Crystal & Symmetry & Method & Result \\
\hline
MgIn4Ga & C2/m & r2SCAN meta-GGA & mean Bader basin volume (Mg) 8.4 Å³; mean Bader basin volume (In) 27.5 Å³; mean Bader basin volume (Ga) 24.1 Å³ \\
Rb2Li2PaTe4 (rubidium lithium protactinium telluride) & C2/m & r2SCAN+rVV10 & mean Bader basin volume (Rb) 30.2 Å³; mean Bader basin volume (Li) 3.9 Å³; mean Bader basin volume (Pa) 23.6 Å³; mean Bader basin volume (Te) 52.7 Å³ \\
Hf-Fe-In compound Hf3Fe2In3 & P-62m & r2SCAN meta-GGA & mean Bader basin volume (Hf) 15.6 Å³; mean Bader basin volume (Fe) 17.8 Å³; mean Bader basin volume (In) 23.1 Å³ \\
K2N2Se & C2/c & r2SCAN+rVV10 & mean Bader basin volume (K) 21.1 Å³; mean Bader basin volume (N) 15.4 Å³; mean Bader basin volume (Se) 44.6 Å³ \\